First-principles data

Task: estimate the PBE0-D3(BJ)//ωB97X-D3(BJ) result for the reactant complex of the gas-phase abstraction Mo(PhMe)2 + OH → Mo(cyclo[C(CH2)CHCHCHCHCH])(PhMe) + H2O (doublet) (remark: not checked against measurements).
Answer: enthalpy relative to the separated reactants at 298 K -104.6 kJ/mol

Task: estimate the PBE0-D3(BJ)//ωB97X-D3(BJ) result for the reactant complex of the gas-phase protolysis Nb(N(CH3)2)5 + CH3CH(CH3)OH → Nb(CH3CH(CH3)O)(N(CH3)2)4 + HN(CH3)2 (spin multiplicity 1) (remark: not checked against measurements).
Answer: enthalpy relative to the separated reactants at 298 K -20.1 kJ/mol

Task: estimate the ωB97M-V//ωB97X-D3(BJ) result for the reactant complex of the gas-phase addition WO2Cl2 + SiH3N(CH3)2 → WO(N(CH3)2)(SiH3O)Cl2 (spin multiplicity 1) (remark: not checked against measurements).
Answer: enthalpy relative to the separated reactants at 298 K -75.8 kJ/mol

Task: estimate the PBE0-D3(BJ)//ωB97X-D3(BJ) result for the reactant complex of the gas-phase ligand exchange Ir(Me-amd)(CO)2 + AlH3 → IrH(CO)2 + AlH2(Me-amd) (singlet; Me-amd: N,N'-dimethylacetamidinate) (remark: not checked against measurements).
Answer: enthalpy relative to the separated reactants at 298 K -104.9 kJ/mol

Q: What does PW6B95-D3(BJ)//ωB97X-D3(BJ) give for an intermediate in the gas-phase ligand metathesis Sc(CH₃)₂Cl + Al(CH₃)₃ → Sc(CH₃)₃ + Al(CH₃)₂Cl (singlet state, old and new bonds both present) (remark: not checked against measurements)?
A: The enthalpy relative to the separated reactants at 298 K is -141.7 kJ/mol.

Task: estimate the PW6B95-D3(BJ)//ωB97X-D3(BJ) result for the pre-reactive complex for the protonolysis reaction InCl₂F + HCl → InCl₃ + HF in the gas phase (spin multiplicity 1) (remark: not checked against measurements).
Answer: enthalpy relative to the separated reactants at 298 K -40.9 kJ/mol